Calculated properties

PBE+D3(BJ) predicts that ordered TiSnS3.5Se0.5 in P3m1 (-1.6% uniaxial strain parallel to [1-100]) has a cell volume per atom of 21 Å^3/atom.

PET-MAD-S 1.6 (machine-learned potential) predicts that WMoN2 in P3m1 (+1% biaxial strain in the (10-10) plane) has a strain energy E_s of 3.283 meV per atom and a mean in-plane stress σ_∥ (positive = tensile) of 4.620 GPa.

HSE06@PBE gives GaAlN2 in P3m1 (-0.5% biaxial strain in the (0001) plane) a theoretical E_gap of 3.8 eV.

PBE predicts that LiTaO3 in Cmcm has a total (electronic + ionic) dielectric constant of 9. When LiTaO3 (R3c) is measured, the static permittivity is 44 (single crystal, SAW substrate).